{"compound": "SrPdIn₆", "space_group": "P4/mmm", "method": "r2SCAN", "permittivity at 633 nm (ε1)": -9.6, "permittivity at 633 nm (ε2)": 25}